| Crystal | Space group | System | Method | Cell volume per atom [Å^3/atom] |
|---|---|---|---|---|
| Au2PdSn4 | R-3m | - | r²SCAN | 23.0 |
| MnPd9Ta2 | I4/mmm | I4/mmm-type order, 56% pairs of dissimilar atoms | PBEsol | 14.8 |
| AlNi4Zr5 | P4/m | - | MACE-MPA-0 (machine-learned potential) | 17.2 |
| BiHfMg2O6 | R3 | biaxially strained by +2.4% in the (0001) plane | r²SCAN | 12.3 |
| Ni2PdPt2Ru | P4/mmm | biaxially strained by +2% in the (001) plane | PBEsol | 13.3 |
| CaMnO6W | P312 | - | BEEF-vdW | 12.8 |
| Cd5Mg2Se2Te5 | R3m | - | PET-OMat-S (machine-learned potential) | 33.7 |
| Co7Ir | P-6m2 | - | r²SCAN | 11.2 |
| Hg3La2Pt3 | Amm2 | biaxially strained by -0.8% in the (001) plane | PET-OMAD-S (machine-learned potential) | 22.0 |
| Pt5Zn | P4/mmm | - | MS-B86bl | 14.7 |
| Co7Ni3 | C2/m | - | EAM (force field) | 11.1 |
| CaLaSe2 | P4/mmm | biaxially strained by +0.75% in the (001) plane | r2SCAN+SOC | 27.8 |